Computed values

[HISS] tin on the gallium site near the interface of a-HfO2 on a-InGa3Zn2O8, 1.2 Å from interface 1 on the amorphous InGa3Zn2O8 side (remark: one site in one model; one charge is only metastable; the glass itself may hold the carrier; includes a wider rearrangement of the stack; the same calculation in HSE06 missed its lab check): transition level above valence band of amorphous InGa3Zn2O8 (+1/-1) = 4.41 eV
[HISS] Cu on Ga's site near the interface of amorphous Al2O3 on amorphous InGa3Zn2O8, 0.4 Å into the amorphous InGa3Zn2O8 from interface 1, at a site bonded to 4 O (remark: one site in one model; a metastable level in HSE06; the glass itself may hold the carrier; includes a wider rearrangement of the stack; not converged with the cell's size; its depth differs with its charge): transition level above valence band of amorphous InGa3Zn2O8 (+3/+2) = 0.63 eV